Calculated properties

compound & system & method & remark & ¹⁷O quadrupole coupling C_Q (eQV_zz/h) [MHz] \\
\hline
amorphous InGaZnO$_{4}$ quenched at 3 K/ps & O atom (bonded to 2 In and 1 Zn; to 3 In and 1 Ga without the defect; 3.50 Å from the defect) at an O vacancy holding one H (charge -1; as H on metal; the missing O was bonded to 1 In, 1 Ga and 1 Zn; nearest metals Ga at 1.6 Å, In at 1.9 Å, Zn at 1.9 Å, Ga at 3.2 Å and In at 3.5 Å) & HSE06 on r²SCAN geometries & such values missed their lab check; a learned potential made the glass; metals trap two of the electrons, and in HSE06 such forms are almost never as stable as charge +1; includes a lasting rearrangement of the glass & 3.80 \\
amorphous In-Ga-Zn oxide (In:Ga:Zn = 1:2:1) & O atom (bonded to 2 Ga and 1 Zn at 1.88 to 1.95 Å), defect-free, quenched sample 8 & r²SCAN with semicore states & such values missed their lab check; a learned potential made the glass & 4.16 \\